Simulation summary

At the WC level, HfTi3Si4 (Pm) (+3% uniaxial strain along [010]) shows a theoretical E_g of 0.0 eV.
At the LAK level, HgPNI2 (Amm2) shows a theoretical E_g of 1.3 eV.
According to GGA-PBE, rhombohedral Ag2Cu2Al (R3m, #160) (uniaxially strained by +3.6% along [0001]) has a theoretical E_g of 0.0 eV.
At the SCAN level, hexagonal MgRh6P4 (P-6m2, #187) (+2% isotropic strain within the (0001) plane) shows a theoretical E_g of 0.0 eV.
According to PBEsol0, rhombohedral TlBiSe2 (R-3m, #166) has a theoretical E_g of 1.1 eV.
According to r²SCAN, trigonal InAl2Sb3 (P3m1, #156) has a theoretical E_g of 1.2 eV.
According to WC, orthorhombic Sb3Al3P5As (Pmm2, #25) (keeping the Ga3Al3P5As lattice) has a theoretical E_g of 0.0 eV.
According to HSE, trigonal Ga3Al3As5Sb (P3m1, #156) has a theoretical E_g of 0.7 eV.